DFT results

compound  system  theory  remark  result
adsorbate-free monoclinic HfO2(-111) surface  ordered monolayer of the sulfonic acid C18H38O3S (R-SO3H → RSO3* + H*, R = octadecyl, H* on a surface anion), grafting density 2.29 molecules/nm², 1 per simulation cell  rev-vdW-DF2  not checked against measurements  reaction energy per molecule relative to the uncoated surface and gas-phase molecules (negative = favorable) -4.60 eV; areal reaction energy ΔE/A (uncoated surface and gas as reference, ΔE < 0 favorable) -10.5 eV/nm²
oxidative addition of CH3CH2I to Ir(acac)(CO)2 to form Ir(C2H5)(acac)I(CO)2 in the gas phase  acac: acetylacetonate  PW6B95-D3(BJ)//ωB97X-D3(BJ)  the same calculation in ωB97M-V missed its lab check on activation energies; backside and radical paths weren't searched  enthalpy of the singlet transition state relative to the separated reactants at 298 K 164.9 kJ/mol
gas-phase reaction HfCpEt3 → HfCpHEt2 + C2H4  -  ωB97M-V  not checked against measurements; the saddle lies below the separated products  ΔH‡ (298 K), one step 109.6 kJ/mol; single-step barrier height in Gibbs free energy at 298 K and 1 bar 122 kJ/mol; single-step barrier height in Gibbs free energy at 500 K and 1 bar 128 kJ/mol; single-step barrier height in Gibbs free energy at 700 K and 1 bar 133 kJ/mol; ΔS^‡ for one step at 298 K, 1 bar -42 J/(mol K)
clean Mo(110) surface  Ga atom (bonded to 3 C, and to 3 Mo of the surface) of intact adsorbed GaMe3, surface coverage 0.89 nm⁻²  PBEsol ΔSCF on r2SCAN+rVV10 geometries  not checked against measurements; at best metastable, as a reacted form is lower  core-level Ga 2p3/2 binding-energy shift (relative to Ga bonded to 3 C in gaseous GaMe3, after adding the adsorbate-free surface's work function) -2.23 eV